First-principles data

HSE06 on r2SCAN geometries gives an O atom (bonded to 2 In and 1 Ga; 3.87 Å from the defect) at interstitial H (charge -1; as a hydroxyl; nearest metals Ga at 2.4 Å, Ga at 2.5 Å, In at 2.6 Å, Zn at 3.0 Å and In at 3.1 Å) in amorphous In-Ga-Zn-O (In:Ga:Zn = 5:1:3) (remark: such values missed their lab check; a learned potential made the glass; it may ionize in a larger cell; metals trap two of the electrons, and in HSE06 such forms are almost never as stable as charge +1; includes a lasting rearrangement of the glass) a quadrupole coupling C_Q of ¹⁷O of 4.20 MHz.
r2SCAN+rVV10 predicts that initially clean InP(110) with 0.7 adsorbed HBr molecules per nm² (1.47 nm² cell) (remark: from a provisional projection) has a mean ICOHP of the intact back bonds to In before the modification (surface P bonded to 1 H of the added atoms) of -4.80 eV and a mean ICOHP of the intact back bonds to In after the modification (surface P bonded to 1 H of the added atoms) of -4.24 eV.
r2SCAN-D4//ωB97X-D3(BJ) gives gaseous NH2F (name: fluoroamine) (remark: this method's mean absolute error is over its lab check's limit) a vertical ionization energy of 11.23 eV.
r2SCAN+rVV10 predicts that a free-standing (011) film of 8 cation layers cut from polar orthorhombic (Pca21) HfO2 (polar axis c, with 2 H2O taken up on each face per 37 Å² cell) (remark: not checked against measurements) has a change from the bulk in the spacing between cation layers 1 and 2 (counted from the polarization's positive face) of -15.7 %, a change from the bulk in the spacing between cation layers 2 and 3 (counted from the polarization's positive face) of 9.1 %, a change from the bulk in the spacing between cation layers 3 and 4 (counted from the polarization's positive face) of -2.0 %, a change from the bulk in the spacing between cation layers 4 and 5 (counted from the polarization's positive face) of 3.5 %, a change from the bulk in the spacing between cation layers 5 and 6 (counted from the polarization's positive face) of -2.9 % and a change from the bulk in the spacing between cation layers 6 and 7 (counted from the polarization's positive face) of 5.1 %.